[ωB97X-D3(BJ)] protolytic elimination of HCl from WOCl₄ + CH₃CH₂OH to form WO(CH₃CH₂O)Cl₃ in the gas phase: first reactant's reacting W–Cl bond length = 2.28 angstrom, Mayer bond order (MBO) of the reactive W–Cl bond in the first reactant = 1.10, atomic charge of W in the first reactant from Hirshfeld population analysis = 0.69 e, reacting H-O bond distance in reactant 2 = 0.96 angstrom, MBO of the reacting H–O bond in reactant 2 = 0.98
[ωB97M-V//r²SCAN+rVV10] α-cristobalite SiO₂(101) at a surface fluorine density of 4.9 nm⁻², ligand transfer F* + HBr → Br* + HF, which hands Br to a top Si atom (originally bonded to 3 O and 1 F), 1.63 nm² cell (remark: r2SCAN+rVV10 missed its lab check on barriers): ΔE‡ relative to the adsorbed state = 1.95 eV, saddle-point energy relative to the separated reactants = 1.72 eV, backward barrier from the adsorbed product state = 1.34 eV, largest cumulative energy rise from any state to a later one on the reaction and desorption pathway = 1.95 eV
[PBE0-D3(BJ)//ωB97X-D3(BJ)] gas-phase dissociative ionization e⁻ + PtHMe(cod) → PtH(cod)⁺ + CH3 + 2 e⁻, cod: 1,5-cyclooctadiene (remark: not checked against measurements): thermochemical threshold at 0 K = 9.09 eV
[ωB97M-V//ωB97X-D3(BJ)] reactant complex of the gas-phase ligand exchange Ru(acac)2(CO)2 + Al(CH3)2Cl → Ru(acac)Cl(CO)2 + Al(acac)(CH3)2, singlet; acac: acetylacetonate (remark: not checked against measurements): H(298 K) − ΣH(free reactants, 298 K) = -102.0 kJ/mol